First-principles data

Cu$_{2}$Mg$_{3}$P$_{3}$O$_{12}$ (C2/c, no. 15) / r2SCAN and HSE06 / clamped-ion dielectric permittivity ε(∞) 2.89 / ionic permittivity 3.57 / refractive index n 1.70 / birefringence 0.066 / normal-incidence reflectance below the band gap 0.067 / optical polarizability 20.0 Å³ per formula unit
Bi3InO6 (R-3) / r2SCAN / highest phonon frequency ω$_{max}$ 632 cm-1 / first moment of the normalized phonon density of states 252 cm-1 / θ$_{D}$ (from mean phonon frequency) 484 K / max. phononic bandgap width 0 cm-1 / vibrational energy at 0 K 46.9 meV per atom / c$_{v}$ at 298 K 0.255 J/(g K)
Bi$_{2}$Pt$_{2}$ZrMg (I$\bar{4}$2d, no. 122), at 600 K / r2SCAN (remark: metallic, and in good metals electrons carry most of the heat; the lattice part leaves out scattering by electrons, so may be too high) / phononic part of the thermal conductivity for heat flow along the crystallographic a axis 2.3 W/(m K) / b-axis lattice thermal conductivity 2.3 W/(m K) / c-axis phonon thermal conductivity k$_{ph}$ 2.2 W/(m K)
SnAgSeF (P4/nmm, no. 129) / HSE06 / clamped-ion dielectric permittivity ε(∞) 9.42 / refractive index n 3.07 / birefringence 0.609 / normal-incidence reflectance below the band gap 0.259 / optical polarizability 13.7 Å³ per formula unit